Simulation summary

| crystal | theory | Zr Hirshfeld charge (first product) [e] | Si-Cl distance (new bond, second product) [Å] | Mayer bond order of the new Si-Cl bond in the second product | Hirshfeld atomic charge of Si in the second reaction product [e] |
|---|---|---|---|---|---|
| the gas-phase abstraction ZrCl4 + SiCl3 → ZrCl3 + SiCl4 | ωB97X-D3(BJ) | 0.58 | 2.02 | 1.25 | 0.34 |